Computed values

We ran GGA-PBEsol on BeTe2Zn (Cm, No. 8) and found that its orientationally averaged effective hole mass (harmonic average) is 0.255 m_e, its Voigt–Reuss–Hill shear modulus is 30.26 GPa, its E_VRH is 76.70 GPa, its VRH Poisson's ratio is 0.267, its polycrystalline longitudinal sound velocity is 4.172 km s⁻¹ and its speed of sound (shear waves, polycrystal) is 2.352 km s⁻¹.